Calculations on Ti5HfCN5 [Cm] (+0.5% [100] uniaxial strain) with PET-MAD-S 1.6 (machine-learned potential) yield a mean atomic volume of 10.1 Å3/atom.